DFT results

compound	case	method	new Mo–Si bond length in the first product [Å]	Mayer bond order of the new Mo-Si bond in the first product	partial atomic charge (Hirshfeld) on Mo in product 1 [e]	interatomic distance R(Si-H) of the newly created bond in the second product [Å]	Mayer bond order of the new Si-H bond in the second product	Hirshfeld charge on Si in the second product [e]
gas-phase reaction MoH2Cp2 + Si(OH)3(Si(OH)3) → MoH(Si(OH)3)Cp2 + SiH(OH)3	second reactant: a molecular model of an oxygen vacancy, which is an Si-Si bond; surface modeled: silica	ωB97X-D3(BJ)	2.46	0.90	0.32	1.48	0.96	0.51